{"compound": "InZn2Lu", "space_group": "Fm-3m", "method": "r²SCAN", "density of electronic states g(E) within roughly 0.2 eV on either side of the Fermi level [states/eV per atom]": 0.217, "average Fermi velocity [10⁵ m/s]": 5.954, "⟨ρλ⟩ (orientational average) [10⁻¹⁶ Ω m²]": 25.16}
{"compound": "SnAg2MgSe4", "space_group": "P-42m", "system": "ε_[001] = +3%, uniaxial", "method": "LDA", "density of electronic states g(E) within roughly 0.2 eV on either side of the Fermi level [states/eV per atom]": 0.141}
{"compound": "PtSi2", "space_group": "Fm-3m", "system": "lattice fixed to that of NiSi2", "method": "HSE", "density of electronic states g(E) within roughly 0.2 eV on either side of the Fermi level [states/eV per atom]": 0.163, "average Fermi velocity [10⁵ m/s]": 7.477}
{"compound": "Sn2SiGe3", "space_group": "P3m1", "method": "optB88-vdW", "density of electronic states g(E) within roughly 0.2 eV on either side of the Fermi level [states/eV per atom]": 0.063}
{"compound": "LiIrBi2O6", "space_group": "R3", "system": "-3.6% biaxial strain in the (11-20) plane", "method": "LAK", "density of electronic states g(E) within roughly 0.2 eV on either side of the Fermi level [states/eV per atom]": 0.452}
{"compound": "Ag2Cu", "space_group": "I4/mcm", "method": "AM05", "density of electronic states g(E) within roughly 0.2 eV on either side of the Fermi level [states/eV per atom]": 0.314}
{"compound": "Cr2Ta", "space_group": "Fd-3m", "method": "LDA", "density of electronic states g(E) within roughly 0.2 eV on either side of the Fermi level [states/eV per atom]": 1.032}
{"compound": "TaMn4Ru", "space_group": "F-43m", "system": "+1% biaxial strain in the (111) plane", "method": "HISS", "remark": "doubtful: the cell isn't fully relaxed", "density of electronic states g(E) within roughly 0.2 eV on either side of the Fermi level [states/eV per atom]": 0.468, "strain energy Es [meV per atom]": 3.971, "mean in-plane stress (negative in compression) [GPa]": 5.046}
{"compound": "Heusler TiCu2In", "space_group": "Fm-3m", "method": "GGA-PBEsol", "density of electronic states g(E) within roughly 0.2 eV on either side of the Fermi level [states/eV per atom]": 0.478, "average Fermi velocity [10⁵ m/s]": 4.445, "directionally averaged bare plasma frequency [eV]": 4.385, "⟨ρλ⟩ (orientational average) [10⁻¹⁶ Ω m²]": 12.22}
{"compound": "Pt3TeSe5", "space_group": "P3m1", "method": "HSE06+D3(BJ)", "density of electronic states g(E) within roughly 0.2 eV on either side of the Fermi level [states/eV per atom]": 0.227}
{"compound": "PdSrBaSi", "space_group": "R3m", "method": "r2SCAN+SOC", "density of electronic states g(E) within roughly 0.2 eV on either side of the Fermi level [states/eV per atom]": 0.613}
{"compound": "MoVTi2N2", "space_group": "Imm2", "system": "-3% [001] uniaxial strain, lateral dimensions fixed", "method": "GGA-PBEsol", "density of electronic states g(E) within roughly 0.2 eV on either side of the Fermi level [states/eV per atom]": 0.738, "strain energy Es [meV per atom]": 8.935, "uniaxial tensile stress (negative in compression) [GPa]": -8.326}
{"compound": "SnInAg2Ba", "space_group": "Imm2", "method": "HSEsol", "density of electronic states g(E) within roughly 0.2 eV on either side of the Fermi level [states/eV per atom]": 0.360}
{"compound": "TiMo2TaSi4", "space_group": "Pmm2", "method": "HSE", "density of electronic states g(E) within roughly 0.2 eV on either side of the Fermi level [states/eV per atom]": 0.403}
{"compound": "Ni5Pt", "space_group": "P-6m2", "method": "r²SCAN", "density of electronic states g(E) within roughly 0.2 eV on either side of the Fermi level [states/eV per atom]": 1.363, "spin polarization around the Fermi energy [%]": -77.55, "max. atomic spin moment ms [μ_B]": 0.864}
{"compound": "Zn4Cu2Ag", "space_group": "I4/mmm", "system": "lattice fixed to that of MgCu2Zn4", "method": "GGA-PBEsol", "density of electronic states g(E) within roughly 0.2 eV on either side of the Fermi level [states/eV per atom]": 0.229}
{"compound": "AlCu2Ru", "space_group": "F-43m", "method": "HSE", "density of electronic states g(E) within roughly 0.2 eV on either side of the Fermi level [states/eV per atom]": 0.228, "average Fermi velocity [10⁵ m/s]": 7.606}
{"compound": "Cd2SeTe", "space_group": "P4/mmm", "method": "vdW-DF2", "density of electronic states g(E) within roughly 0.2 eV on either side of the Fermi level [states/eV per atom]": 0.514, "average Fermi velocity [10⁵ m/s]": 3.653}
{"compound": "Co4FeGe3", "space_group": "P4/mmm", "method": "rev-vdW-DF2", "density of electronic states g(E) within roughly 0.2 eV on either side of the Fermi level [states/eV per atom]": 0.946, "spin polarization around the Fermi energy [%]": -49.67, "max. atomic spin moment ms [μ_B]": 2.727}
{"compound": "ZnGeAs2", "space_group": "R3m", "method": "PBEsol+D3(BJ)", "density of electronic states g(E) within roughly 0.2 eV on either side of the Fermi level [states/eV per atom]": 0.149}
{"compound": "Hf4AsGeN2", "space_group": "P-6m2", "system": "lattice fixed to that of Hf4AuGeN2", "method": "GGA-PBEsol", "density of electronic states g(E) within roughly 0.2 eV on either side of the Fermi level [states/eV per atom]": 0.366}
{"compound": "ZnIr2Zr", "space_group": "P4/mmm", "system": "+1.5% (110) biaxial strain", "method": "WC", "density of electronic states g(E) within roughly 0.2 eV on either side of the Fermi level [states/eV per atom]": 0.237, "average Fermi velocity [10⁵ m/s]": 5.623}
{"compound": "Al2Zn2La", "space_group": "P4/mmm", "method": "WC", "density of electronic states g(E) within roughly 0.2 eV on either side of the Fermi level [states/eV per atom]": 0.283, "polycrystalline shear modulus in the Voigt-Reuss-Hill approximation [GPa]": 69.55, "polycrystalline Young's modulus (Hill) [GPa]": 164.5, "elastic constant C11 [GPa]": 164.2, "elastic constant C12 [GPa]": 36.22, "elastic constant C13 [GPa]": 55.12}
{"compound": "antiperovskite InLa3O", "system": "ε_[110] = +0.75%, uniaxial", "method": "r²SCAN", "density of electronic states g(E) within roughly 0.2 eV on either side of the Fermi level [states/eV per atom]": 0.591, "strain energy Es [meV per atom]": 0.469, "uniaxial tensile stress (negative in compression) [GPa]": 0.739}